Computed values

crystal & symmetry & case & method & result \\
\hline
La2RuPdN & P4/mmm, No. 123 & - & r²SCAN & first-neighbor distance r(Ru–N) 1.90 Å; first-neighbor distance r(La–N) 2.62 Å; first-neighbor distance r(La–Pd) 3.24 Å \\
SrLa2Ag2 & Cmcm & - & r²SCAN & width of the hyperbolic region 0.00 eV; interband ε_2 averaged over 800–2500 nm 40 \\
NaSr2AcTe4 & P2/m & - & r2SCAN+rVV10 & computed minimum vertical band gap in the presence of SOC 1.26 eV \\
Tl2USi4O12 & C2/c & - & r²SCAN & Tl 6s orbital occupancy per atom 1.9; centroid of the occupied Tl 6s PDOS (E_VBM = 0) -2.39 eV; Tl 6p orbital occupancy per atom 0.4; centroid of the occupied Tl 6p PDOS (E_VBM = 0) -2.63 eV; U 6d orbital occupancy per atom 1.7; centroid of the occupied U 6d PDOS (E_VBM = 0) -3.36 eV \\
Y6AlS4 & Cmcm & - & r²SCAN & interband part of Im ε(ω) at a photon energy of 3 eV 5.2; interband part of Im ε(ω) at a photon energy of 5 eV 4.4 \\
Bi4(BO3)4(O2) & P-1, No. 2 & - & r²SCAN & m_e*[001] 3.6 mₑ; m_e* (4° from a*) 29 mₑ \\
SiP2Se6 & R3, No. 146 & - & r2SCAN+rVV10 & average Bader volume of Si 9.4 Å³; average Bader volume of P 15.3 Å³; average Bader volume of Se 29.8 Å³ \\
Mg12PdIn3 & P4/mmm, No. 123 & - & r²SCAN & orbital-resolved DOS at E_F for Pd 4d (eV⁻¹ per Pd atom) 0.12; orbital-resolved DOS at E_F for In 5s (eV⁻¹ per In atom) 0.057; orbital-resolved DOS at E_F for In 5p (eV⁻¹ per In atom) 0.68 \\
CsRb2I2Br & I4/mmm, No. 139 & - & r2SCAN+rVV10 & principal EFG component V_zz at the Br site 1.54 ×10²¹ V/m²; η_Q(Br) 0.00; absolute value of eQV_zz/h at the bromine nucleus 11.5 MHz; position of the highest-frequency peak in the bromine NQR spectrum 5.77 MHz \\
MgRh6Si4 & P-6m2, No. 187 & - & r²SCAN & color coordinate L* 75; a* (CIELAB colour) 2; colour coordinate b* 1; chroma C* 2 \\
Sr2PdPtSn4 & Amm2 & 119Sn Mössbauer spectrum & r²SCAN & mean IS (vs. CaSnO3 or SnO2) 2.10 mm/s \\
CrThS3 & Pnma, No. 62 & - & r²SCAN & elastic stiffness constant C11 119 GPa; elastic stiffness constant C12 73.1 GPa; elastic stiffness constant C13 52.0 GPa; elastic stiffness constant C22 155 GPa; elastic stiffness constant C23 55.9 GPa; elastic stiffness constant C33 100 GPa \\